First-principles data

formula & space group & theory & formation energy [eV per atom] \\
\hline
Sr2CdBi2 & Cmc21 & MACE-MPA-0 (machine-learned potential) & -0.71 \\